optB88-vdW//rev-vdW-DF2 predicts that Ta(HBr)(NH)Br(ads) on nitrogen-terminated ε-TaN(10-11) (remark: the same calculation in rev-vdW-DF2 missed its lab check) has a formation energy (against Ta(s), HBr(g), NH3(g) and H2(g)) of -4.04 eV.